Simulation summary

When a neutral vacancy on the O sublattice (V_{O}) in Sc6TeO12 (space group #148) (O-rich) is calculated with DFT-r2SCAN, the ΔEf is 3.38 eV.

We ran DFT-r2SCAN on a neutral vacancy on the O sublattice (V_{O}) in Cu2Nb3O10 (space group #14) (O-rich) and found that its ΔEf is 0.44 eV.

When a neutral vacancy on the O sublattice (V_{O}) in RhZr24O47 (space group #1) (O-rich) is calculated with DFT-PBEsol, the ΔEf is 4.18 eV.

When a neutral vacancy on the Mo sublattice (V_{Mo}) in ordered ErW0.125Mo0.875O3 (space group #14) (Mo-rich) is calculated with r²SCAN+U, the ΔEf is 0.34 eV.